Relaxed structures from a DFT study of an O vacancy near the interface of Si2N2O on Si(001)

They can include metastable forms and reference structures, such as a clean host or a free molecule. Learned potentials proposed many of the starting structures, and made any amorphous part.

A periodic cell (H8N50O24Si161), relaxed in HSE06:
243
Lattice="11.5491 0 0 0 11.5491 0 -0.0578 0.2343 28.0609" pbc="T T T"
O 7.324 7.494 0.084
N 11.372 0.224 0.163
N 3.555 3.264 0.341
Si 9.547 3.933 0.74
Si 6.574 11.496 0.682
Si 1.431 0.285 0.885
Si 5.131 3.677 0.948
Si 5.866 7.623 0.855
Si 1.377 7.696 0.89
Si 9.75 0.1 0.992
Si 10.495 7.792 1.012
Si 2.138 3.969 1.134
Si 1.922 9.754 2.024
Si 5.86 1.801 2.132
Si 9.649 5.868 2.117
Si 5.975 9.639 2.089
Si 5.597 5.705 2.202
Si 9.583 2.065 2.254
Si 9.789 9.671 2.259
Si 1.722 2.041 2.408
Si 1.953 5.934 2.365
Si 3.918 9.746 3.38
Si 3.849 1.904 3.501
Si 7.66 5.806 3.463
Si 7.678 1.986 3.602
Si 11.509 5.754 3.614
Si 7.806 9.611 3.565
Si 0.127 9.726 3.618
Si 11.412 2.028 3.748
Si 3.846 5.918 3.709
Si 3.864 3.87 4.885
Si 7.703 3.931 4.913
Si 0.019 7.75 4.926
Si 7.708 7.701 4.921
Si 3.891 7.891 4.927
Si 3.858 11.579 4.898
Si 7.733 11.571 4.916
Si 0.002 0.058 5.017
Si 11.514 3.929 5.064
Si 1.958 0.063 6.312
Si 1.963 3.886 6.29
Si 5.775 3.929 6.266
Si 9.634 7.739 6.305
Si 1.953 7.781 6.289
Si 5.796 7.796 6.312
Si 5.791 11.6 6.268
Si 9.614 11.583 6.342
Si 9.576 3.923 6.352
Si 5.792 2.001 7.624
Si 1.971 5.821 7.629
Si 1.954 1.989 7.671
Si 9.614 1.982 7.683
Si 5.767 5.836 7.654
Si 9.62 5.832 7.702
Si 1.929 9.692 7.676
Si 5.795 9.715 7.682
Si 9.61 9.666 7.695
Si 0.014 1.996 9.019
Si 3.88 2.018 9.013
Si 7.687 2 9.032
Si 0.042 5.795 8.999
Si 3.853 5.815 9.033
Si 7.684 5.829 9.045
Si 0.008 9.686 9.04
Si 3.86 9.709 9.04
Si 7.695 9.711 9.073
Si 0.034 7.716 10.341
Si 0.015 0.088 10.387
Si 3.869 0.122 10.384
Si 7.689 0.112 10.426
Si 0.026 3.897 10.423
Si 3.847 3.903 10.437
Si 7.694 3.898 10.434
Si 3.854 7.749 10.358
Si 7.686 7.756 10.385
Si 9.643 0.112 11.746
Si 1.949 0.156 11.746
Si 5.756 7.724 11.726
Si 9.656 7.716 11.674
Si 1.94 7.758 11.72
Si 5.756 0.12 11.796
Si 1.927 3.902 11.844
Si 5.763 3.884 11.812
Si 9.643 3.894 11.791
Si 1.95 9.738 12.987
Si 5.726 9.669 13.015
Si 9.668 9.662 12.96
Si 5.783 5.82 13.137
Si 9.617 5.847 13.112
Si 9.681 1.984 13.207
Si 1.947 5.879 13.151
Si 1.912 1.992 13.279
Si 5.746 2.009 13.27
Si 7.713 9.539 14.21
Si 0.035 9.853 14.297
Si 3.813 9.66 14.387
Si 3.886 5.837 14.529
Si 7.703 5.782 14.508
Si -0.015 5.972 14.461
Si 7.75 1.944 14.554
Si -0.006 2.044 14.72
Si 3.813 1.982 14.718
Si 7.69 11.359 15.596
Si 0.002 8.025 15.668
Si 3.86 7.796 15.83
Si 7.604 7.773 15.751
Si 7.81 3.887 15.949
Si 0.045 4.157 15.94
Si 3.832 11.43 15.918
Si 11.463 11.514 15.98
Si 3.809 4.025 16.056
Si 9.585 8.238 16.922
Si 5.882 10.667 16.898
Si 1.861 7.875 17.089
Si 5.842 3.714 17.24
Si 5.731 8.124 17.24
Si 9.374 11.135 17.192
Si 1.871 11.123 17.279
Si 9.74 4.407 17.357
Si 1.874 4.628 17.403
O 9.225 1.033 18.012
N 1.607 6.313 17.993
N 1.896 9.468 18.004
N 9.125 9.603 18.069
N 5.955 2.25 18.324
H 10.045 3.356 18.355
Si 9.822 6.586 18.471
H 7.581 6.849 18.464
N 2.046 0.67 18.645
O 1.812 3.458 18.586
N 6.206 4.777 18.617
Si 6.11 0.524 18.705
N 8.302 7.15 19.11
Si 5.489 6.191 19.356
Si 8.768 1.53 19.476
Si 6.499 3.364 19.537
Si 8.309 8.836 19.49
N 4.848 11.106 19.529
Si 1.856 2.173 19.564
N 3.937 5.864 19.7
Si 1.118 6.575 19.662
N 11.014 7.064 19.665
Si 1.599 9.45 19.699
Si 3.309 0.178 19.764
N 7.436 0.521 19.872
N 8.116 3.069 19.975
O 6.841 9.392 19.956
O 0.031 9.703 20.042
O 10.042 1.258 20.446
N 3.345 1.74 20.406
N 2.003 7.938 20.357
N 1.376 5.313 20.709
Si 10.845 8.417 20.733
Si 5.494 9.972 20.706
N 2.513 10.535 20.677
O 6.307 6.539 20.783
N 0.783 2.541 20.948
O 5.624 3.263 20.907
Si 3.101 5.489 21.033
N 9.226 8.802 20.951
Si 4.188 2.753 21.429
N 4.701 8.597 21.425
Si 7.439 0.358 21.57
Si 10.802 2.143 21.576
Si 8.353 3.299 21.679
Si 1.36 3.977 21.737
O 9.964 3.539 21.787
N 3.101 3.941 21.759
Si 3.043 8.088 21.769
N 5.938 11.175 21.927
Si 5.898 7.453 22.066
H 7.619 4.452 22.175
O 11.489 8.203 22.21
Si 2.339 10.693 22.342
N 3.061 6.527 22.433
N 8.624 10.992 22.361
N 7.948 1.79 22.493
Si 8.65 9.298 22.477
N 7.132 8.497 22.745
O 1.015 11.448 22.815
N 4.854 2.099 23.041
N 2.512 9.163 23.003
O 3.512 11.573 22.991
Si 5.057 0.279 23.175
N 10.687 1.457 23.191
H 5.771 2.544 23.158
Si 9.079 0.749 23.392
N 0.777 4.3 23.356
N 5.381 6.374 23.43
H 6.744 8.802 23.636
Si 11.062 8.085 23.76
Si 0.743 1.117 23.853
N 2.086 2.208 23.924
Si 3.759 5.98 23.901
O 7.931 6.079 23.873
N 9.709 9.157 23.916
N 10.491 6.517 23.967
Si 3.703 2.613 24.303
Si 11.261 5.09 24.331
N 3.454 4.326 24.424
Si 6.506 6.003 24.605
Si 1.803 3.821 24.715
Si 2.144 9.302 24.662
H 6.576 11.126 24.688
N 5.645 11.539 24.715
Si 9.177 5.956 24.846
N 0.821 8.166 24.884
H 1.655 10.629 24.885
N 8.51 11.608 24.932
N 9.852 4.368 25.017
O 6.551 4.52 25.269
N 3.216 6.816 25.331
Si 9.207 10.064 25.287
O 0.552 0.713 25.415
N 0.822 5.356 25.715
O 6.415 7.17 25.743
Si 1.532 6.911 25.816
O 3.35 9.318 25.805
N 4.129 2.007 25.878
Si 5.494 1.02 26.068
O 8.076 9.225 26.114
N 6.909 2.019 26.188
O 8.883 6.705 26.253
O 10.407 10.519 26.285
Si 8.298 1.03 26.414
N 9.831 1.772 26.351
N 1.665 3.161 26.352
Si 11.002 0.492 26.544
Si 9.784 3.469 26.457
Si 6.917 3.684 26.632
Si 7.672 7.74 26.593
Si 3.524 7.927 26.633
Si 2.973 2.37 27.133
Si 0.856 4.361 27.256
N 8.412 3.924 27.393
N 1.975 7.536 27.372
O 5.507 11.695 27.438
O 5.821 4.259 27.624
N 10.823 4.048 27.682
O 4.674 7.986 27.734
H 10.02 8.15 27.664
O 2.468 0.947 27.781
N 8.178 0.309 28.024

A periodic cell (H8N50O24Si161, charge +1, net moment 1 μB), relaxed in HSE06:
243
Lattice="11.5491 0 0 0 11.5491 0 -0.0578 0.2343 28.0609" pbc="T T T"
O 7.324 7.488 0.075
N 11.372 0.22 0.163
N 3.558 3.259 0.344
Si 9.547 3.929 0.74
Si 6.577 11.491 0.684
Si 1.432 0.279 0.888
Si 5.135 3.675 0.945
Si 5.872 7.62 0.858
Si 1.377 7.692 0.891
Si 9.75 0.095 0.993
Si 10.494 7.787 1.011
Si 2.141 3.963 1.14
Si 1.921 9.749 2.026
Si 5.861 1.798 2.131
Si 9.647 5.863 2.117
Si 5.978 9.636 2.092
Si 5.599 5.7 2.201
Si 9.581 2.06 2.255
Si 9.787 9.667 2.259
Si 1.722 2.035 2.411
Si 1.952 5.93 2.367
Si 3.917 9.742 3.38
Si 3.849 1.9 3.501
Si 7.658 5.801 3.465
Si 7.676 1.982 3.604
Si 11.507 5.75 3.614
Si 7.806 9.608 3.568
Si 0.125 9.723 3.619
Si 11.409 2.024 3.749
Si 3.846 5.914 3.708
Si 3.86 3.866 4.886
Si 7.696 3.925 4.918
Si 0.014 7.746 4.926
Si 7.704 7.697 4.922
Si 3.887 7.887 4.926
Si 3.854 11.575 4.898
Si 7.728 11.568 4.919
Si -0.003 0.055 5.017
Si 11.508 3.925 5.066
Si 1.952 0.061 6.312
Si 1.957 3.883 6.291
Si 5.766 3.922 6.272
Si 9.629 7.736 6.304
Si 1.948 7.778 6.287
Si 5.791 7.792 6.313
Si 5.784 11.596 6.27
Si 9.609 11.581 6.342
Si 9.57 3.92 6.353
Si 5.777 1.993 7.634
Si 1.963 5.82 7.627
Si 1.944 1.986 7.672
Si 9.605 1.979 7.684
Si 5.757 5.834 7.655
Si 9.611 5.829 7.702
Si 1.921 9.689 7.674
Si 5.786 9.711 7.684
Si 9.602 9.663 7.694
Si 0.004 1.993 9.02
Si 3.861 2.009 9.024
Si 7.678 1.995 9.033
Si 0.033 5.793 8.998
Si 3.842 5.815 9.034
Si 7.675 5.826 9.043
Si -0.001 9.683 9.038
Si 3.849 9.705 9.041
Si 7.687 9.709 9.072
Si 0.024 7.714 10.339
Si 3.844 0.108 10.398
Si 7.677 0.107 10.427
Si 0.015 3.897 10.421
Si 3.831 3.904 10.437
Si 7.682 3.897 10.43
Si 3.84 7.749 10.36
Si 7.675 7.754 10.382
Si 0.003 11.633 10.386
Si 9.633 0.108 11.746
Si 5.745 7.728 11.724
Si 9.644 7.713 11.67
Si 1.924 7.753 11.724
Si 1.919 0.133 11.768
Si 5.742 0.123 11.794
Si 1.912 3.901 11.845
Si 5.75 3.887 11.806
Si 9.63 3.893 11.786
Si 1.904 9.71 13.025
Si 5.699 9.674 13.011
Si 9.646 9.656 12.96
Si 5.765 5.824 13.13
Si 9.603 5.847 13.108
Si 9.673 1.985 13.201
Si 1.934 5.879 13.155
Si 1.907 1.988 13.275
Si 5.731 2.016 13.263
Si 7.69 9.564 14.202
Si 3.792 9.665 14.39
Si -0.026 9.816 14.352
Si 7.739 1.957 14.539
Si 3.874 5.838 14.529
Si 7.688 5.79 14.498
Si 11.514 5.956 14.464
Si -0.009 2.032 14.706
Si 3.805 1.985 14.716
Si 7.672 11.383 15.593
Si 7.516 7.786 15.729
Si 11.492 7.964 15.745
Si 3.831 7.8 15.821
Si 7.791 3.899 15.937
Si 0.079 4.135 15.927
Si 3.82 11.438 15.917
Si 11.465 11.524 15.988
Si 3.815 4.025 16.054
Si 9.435 8.301 16.944
Si 5.867 10.688 16.901
Si 1.853 7.873 17.104
Si 5.843 3.722 17.248
Si 5.684 8.143 17.248
Si 9.375 11.219 17.173
Si 9.758 4.384 17.305
Si 1.872 11.127 17.289
Si 1.895 4.619 17.407
O 9.22 1.104 18.002
N 1.629 6.303 18.002
N 1.897 9.467 18.007
N 9.12 9.68 18.067
N 5.957 2.267 18.336
H 10.046 3.444 18.41
H 7.603 6.848 18.444
Si 9.91 6.513 18.489
O 1.821 3.459 18.592
N 6.222 4.797 18.617
Si 6.11 0.538 18.713
N 2.051 0.672 18.653
N 8.407 7.267 18.896
Si 5.494 6.208 19.351
Si 8.768 1.554 19.484
Si 6.503 3.382 19.548
Si 8.333 8.923 19.48
N 4.855 11.111 19.535
Si 1.864 2.174 19.575
N 11.044 7.063 19.649
N 3.958 5.881 19.74
Si 1.165 6.568 19.671
Si 1.609 9.452 19.703
Si 3.316 0.181 19.772
N 7.449 0.524 19.867
O 6.849 9.396 19.943
N 8.118 3.087 19.987
O 0.033 9.694 20.033
O 10.051 1.269 20.437
N 3.357 1.744 20.409
N 2.016 7.942 20.362
N 1.387 5.312 20.723
O 6.391 6.596 20.723
Si 10.858 8.416 20.738
Si 5.5 9.976 20.712
N 2.518 10.535 20.679
O 5.627 3.282 20.914
N 9.228 8.782 20.936
N 0.79 2.542 20.951
Si 3.112 5.487 21.062
Si 4.198 2.751 21.443
N 4.717 8.588 21.417
Si 7.454 0.356 21.571
Si 10.81 2.143 21.58
Si 8.36 3.299 21.696
O 9.971 3.542 21.788
N 3.109 3.937 21.768
Si 1.369 3.971 21.752
Si 3.059 8.089 21.78
N 5.954 11.172 21.929
Si 5.927 7.45 22.048
H 7.625 4.449 22.197
O 11.492 8.188 22.206
Si 2.347 10.696 22.347
N 8.649 10.988 22.342
N 3.061 6.531 22.448
N 7.96 1.784 22.493
Si 8.665 9.297 22.479
N 7.15 8.495 22.736
O 1.023 11.45 22.814
N 4.867 2.099 23.047
N 2.526 9.166 23.005
O 3.526 11.58 22.973
Si 5.07 0.278 23.179
N 10.696 1.455 23.189
H 5.782 2.547 23.172
Si 9.094 0.742 23.394
N 0.784 4.297 23.361
N 5.399 6.359 23.399
H 6.77 8.779 23.636
Si 11.074 8.077 23.766
Si 0.753 1.117 23.858
N 2.095 2.209 23.923
Si 3.774 5.979 23.909
O 7.945 6.076 23.86
N 9.724 9.155 23.909
N 10.499 6.512 23.968
Si 3.71 2.611 24.312
Si 11.27 5.086 24.338
N 3.465 4.325 24.425
Si 6.518 5.995 24.589
Si 1.812 3.824 24.725
Si 2.155 9.302 24.667
H 6.568 11.099 24.699
N 5.646 11.529 24.719
Si 9.183 5.948 24.845
N 0.836 8.16 24.88
H 1.663 10.63 24.881
N 8.516 11.6 24.923
N 9.86 4.363 25.015
O 6.561 4.516 25.259
N 3.233 6.818 25.333
Si 9.215 10.059 25.286
O 0.558 0.71 25.415
N 0.836 5.351 25.715
O 6.417 7.169 25.72
Si 1.547 6.906 25.817
O 3.358 9.319 25.808
N 4.133 2.001 25.882
Si 5.497 1.014 26.072
O 8.08 9.216 26.1
N 6.913 2.013 26.179
O 8.88 6.697 26.249
N 9.834 1.765 26.342
O 10.415 10.513 26.281
Si 8.301 1.024 26.412
N 1.671 3.156 26.354
Si 11.007 0.488 26.546
Si 9.788 3.462 26.457
Si 6.92 3.679 26.627
Si 7.67 7.733 26.584
Si 3.533 7.929 26.639
Si 2.977 2.363 27.14
Si 0.86 4.353 27.262
N 8.415 3.918 27.389
N 1.983 7.535 27.371
O 5.511 11.689 27.439
O 5.819 4.252 27.613
N 10.825 4.042 27.681
O 4.683 7.989 27.736
H 10.018 8.145 27.663
O 2.469 0.941 27.783
N 8.181 0.305 28.02

A periodic cell (H8N50O25Si161), relaxed in r2SCAN:
244
Lattice="11.5491 0 0 0 11.5491 0 -0.0578 0.2343 28.0609" pbc="T T T"
O 7.337 7.484 0.102
N 11.366 0.218 0.176
N 3.543 3.262 0.338
Si 9.523 3.928 0.738
Si 6.564 11.473 0.688
Si 1.427 0.278 0.897
Si 5.124 3.676 0.931
Si 5.874 7.618 0.869
Si 1.373 7.701 0.897
Si 9.74 0.091 1.005
Si 10.491 7.794 0.996
Si 2.125 3.97 1.136
Si 1.924 9.753 2.03
Si 5.853 1.798 2.115
Si 9.639 5.871 2.102
Si 5.975 9.63 2.103
Si 5.595 5.697 2.196
Si 9.57 2.063 2.254
Si 9.784 9.662 2.26
Si 1.715 2.042 2.411
Si 1.947 5.934 2.366
Si 3.918 9.744 3.384
Si 3.846 1.907 3.497
Si 7.657 5.808 3.456
Si 7.665 1.984 3.595
Si 11.5 5.757 3.606
Si 7.806 9.61 3.57
Si 0.124 9.726 3.618
Si 11.403 2.029 3.745
Si 3.844 5.918 3.703
Si 3.863 3.873 4.88
Si 7.697 3.932 4.904
Si 7.705 7.7 4.92
Si 0.016 7.751 4.924
Si 3.892 7.889 4.925
Si 3.858 11.582 4.894
Si 7.728 11.574 4.914
Si -0.003 0.06 5.013
Si 11.507 3.933 5.057
Si 1.956 0.068 6.304
Si 5.789 0.055 6.266
Si 1.959 3.893 6.279
Si 5.773 3.935 6.261
Si 9.57 3.93 6.341
Si 9.632 7.743 6.301
Si 1.953 7.784 6.284
Si 5.795 7.799 6.311
Si 9.611 11.589 6.336
Si 5.792 2.008 7.619
Si 1.972 5.827 7.621
Si 1.954 1.998 7.657
Si 9.611 1.991 7.67
Si 5.767 5.841 7.651
Si 9.617 5.836 7.694
Si 1.929 9.698 7.669
Si 5.795 9.72 7.68
Si 9.608 9.672 7.689
Si 0.012 2.01 8.997
Si 3.877 2.029 9.002
Si 7.69 2.01 9.023
Si 0.042 5.806 8.986
Si 3.852 5.823 9.027
Si 7.685 5.836 9.04
Si 0.008 9.695 9.031
Si 3.859 9.717 9.036
Si 7.696 9.72 9.069
Si 0.034 7.724 10.331
Si 0.014 0.108 10.364
Si 3.867 0.136 10.375
Si 7.694 0.125 10.417
Si 0.029 3.908 10.403
Si 3.849 3.911 10.429
Si 7.699 3.907 10.426
Si 3.853 7.757 10.352
Si 7.69 7.764 10.379
Si 9.653 0.132 11.732
Si 1.94 0.179 11.727
Si 5.759 7.734 11.717
Si 9.659 7.725 11.669
Si 1.938 7.768 11.712
Si 5.759 0.143 11.779
Si 1.923 3.913 11.827
Si 5.768 3.895 11.802
Si 9.654 3.906 11.775
Si 9.68 9.682 12.94
Si 5.726 9.691 12.987
Si 1.927 9.761 12.96
Si 5.791 5.829 13.128
Si 1.946 5.883 13.138
Si 9.628 5.851 13.104
Si 9.694 2.005 13.196
Si 1.91 2.011 13.268
Si 5.753 2.026 13.265
Si 7.72 9.581 14.173
Si 3.797 9.713 14.335
Si 0.033 9.851 14.305
Si 7.768 1.984 14.541
Si 3.888 5.84 14.508
Si 7.715 5.782 14.498
Si -0.008 5.968 14.463
Si 3.81 2.015 14.703
Si 0 2.052 14.72
Si 7.716 11.405 15.564
Si 3.821 7.835 15.739
Si 7.674 7.799 15.689
Si 0.022 8.016 15.678
Si 0.061 4.158 15.949
Si 3.818 11.469 15.889
Si 7.821 3.904 15.969
Si 11.467 11.519 15.986
Si 3.827 4.042 16.061
Si 5.889 10.768 16.837
Si 9.601 8.247 16.919
Si 5.749 8.288 16.987
Si 1.885 7.872 17.096
Si 9.371 11.151 17.192
Si 5.852 3.722 17.264
Si 1.876 11.121 17.277
Si 9.757 4.418 17.369
Si 1.898 4.622 17.409
O 9.212 1.051 18.008
N 1.658 6.307 18.005
N 1.915 9.462 18.006
N 9.119 9.612 18.067
N 5.944 2.241 18.338
H 10.067 3.374 18.377
O 5.568 7.47 18.393
Si 9.808 6.592 18.467
N 2.053 0.664 18.642
O 1.82 3.454 18.595
Si 6.105 0.518 18.709
N 6.204 4.762 18.65
N 8.307 7.162 19.088
Si 5.483 6.166 19.395
Si 8.76 1.528 19.483
Si 8.327 8.844 19.489
N 4.848 11.074 19.516
Si 1.861 2.16 19.567
Si 6.485 3.352 19.558
Si 1.143 6.551 19.677
N 11.039 7.043 19.658
Si 1.61 9.43 19.704
Si 3.316 0.164 19.764
N 3.961 5.784 19.803
N 7.434 0.51 19.874
H 7.93 6.668 19.893
N 8.107 3.063 19.993
O 6.862 9.391 19.977
O 0.037 9.681 20.039
O 10.036 1.234 20.447
N 3.356 1.726 20.408
N 2.024 7.921 20.366
N 1.368 5.289 20.736
Si 10.854 8.392 20.736
Si 5.493 9.94 20.704
N 2.511 10.529 20.677
O 6.362 6.508 20.82
O 5.624 3.242 20.939
N 0.778 2.511 20.951
N 9.236 8.789 20.969
Si 3.092 5.442 21.101
N 4.71 8.559 21.44
Si 4.183 2.731 21.452
Si 7.429 0.34 21.577
Si 10.798 2.115 21.58
Si 8.349 3.286 21.699
O 9.964 3.519 21.795
Si 1.34 3.946 21.752
N 3.076 3.892 21.814
Si 3.048 8.054 21.791
N 5.926 11.152 21.927
Si 5.911 7.431 22.094
H 7.626 4.445 22.198
O -0.04 8.187 22.214
Si 2.333 10.678 22.34
N 8.618 10.979 22.365
N 7.935 1.777 22.507
N 3.024 6.503 22.485
Si 8.659 9.288 22.491
N 7.144 8.479 22.771
O 0.999 11.415 22.82
N 2.523 9.152 23.01
O 3.499 11.571 22.982
N 4.859 2.074 23.065
Si 5.05 0.251 23.181
N 10.68 1.437 23.202
H 5.777 2.521 23.184
Si 9.069 0.733 23.405
N 0.763 4.264 23.373
N 5.373 6.351 23.445
H 6.767 8.772 23.672
Si 11.076 8.071 23.765
Si 0.734 1.087 23.863
N 2.084 2.17 23.942
Si 3.752 5.958 23.937
O 7.927 6.074 23.883
N 9.724 9.147 23.927
N 10.492 6.503 23.96
Si 3.702 2.588 24.319
Si 11.259 5.076 24.342
N 3.447 4.299 24.454
Si 6.5 5.966 24.613
Si 1.794 3.782 24.724
Si 2.155 9.298 24.668
H 6.516 11.019 24.72
N 5.615 11.491 24.728
Si 9.179 5.947 24.847
N 0.833 8.157 24.892
H 1.676 10.626 24.901
N 8.504 11.582 24.94
N 9.843 4.352 25.017
O 6.545 4.466 25.237
Si 9.204 10.041 25.299
O 0.541 0.687 25.426
N 3.226 6.79 25.368
N 0.805 5.359 25.734
Si 1.535 6.902 25.836
O 6.409 7.113 25.777
O 3.369 9.306 25.805
N 4.12 1.979 25.894
Si 5.476 0.981 26.078
O 8.053 9.2 26.105
N 6.89 1.985 26.194
O 8.895 6.691 26.262
O 10.396 10.495 26.313
Si 8.286 1.006 26.417
N 9.818 1.754 26.357
N 1.64 3.139 26.365
Si 9.769 3.451 26.457
Si 10.993 0.475 26.558
Si 6.897 3.655 26.622
Si 7.671 7.712 26.605
Si 3.534 7.921 26.648
Si 2.961 2.355 27.14
Si 0.837 4.353 27.264
N 8.389 3.909 27.387
N 1.98 7.543 27.386
O 5.494 11.648 27.445
O 5.793 4.261 27.592
H 10.024 8.167 27.646
N 10.803 4.036 27.686
O 4.687 8.001 27.747
O 2.467 0.928 27.79
N 8.169 0.287 28.031
